First-principles data

According to transition-state theory on r²SCAN+rVV10 (no better than guessing on published processes), the initial uptake of MoOCl4 after the inhibitor 3-hexyne (100 Pa; a layer with a one-molecule gap in each cell wherever it stays) on bare W(110) versus amorphous SiO2 with 4.1 OH per nm² (precursor at 10 Pa) (remark: this method missed its lab check on sticking probabilities; first steps on ideal surfaces, not a film's selectivity; one patch of a glass that a learned potential made; the slab has a lower form; this approach missed its lab check on selectivity; uptake on W(110) may be too high) has a base-10 logarithm of the uptake rate on W(110) relative to SiO2 at 250 °C of 1.2, a base-10 logarithm of the uptake rate on W(110) relative to SiO2 at 400 °C of 1.8 and a base-10 logarithm of the uptake rate on W(110) relative to SiO2 at 550 °C of 2.3.